Calculated properties

arsenic(II) sulfide (AsS) (P6_3/mmc, hexagonal), under 4.5 GPa pressure | rev-vdW-DF2 (remark: doubtful) | mean Fermi speed 8.999 10⁵ m/s
indium selenide iodide (InSeI) (P3m1, trigonal), same cell size and shape as InSeBr | DFT-LDA | hole effective mass (harmonic mean over directions) 0.435 m0
tristrontium tungstate (Sr3WO6) (C2/m, monoclinic) | r²SCAN | atomic volume 15.0 Å3/atom
ordered Hf0.75Zr0.25O2 (R-3m, rhombohedral), under 15 GPa pressure | r2SCAN+rVV10 | electron effective mass 1.10 m0